We ran r2SCAN+rVV10 on the reaction O-H* + O-Al(OMe)2* → (O)2Al(OMe)* + MeOH (later ligand exchange; following O-H* + Al(OMe)3 → O-Al(OMe)2* + MeOH; the grafted Al is bonded to one O and one OH of the surface) on a-SiO2 surface with an areal OH density of 4.1 × 10¹⁴ cm⁻² (1.45 nm² cell) (remark: one patch of a glass that a learned potential made) and found that its highest occupied level of the slab relative to the vacuum level after the reaction and removal of any gaseous product is -7.43 eV, its lowest unoccupied energy level of the product slab with respect to vacuum, without any gaseous by-product is -1.99 eV and its difference in surface-normal dipole per cell, reacted surface without any gaseous product minus the step's starting surface (positive towards the vacuum) is 0.09 e Å.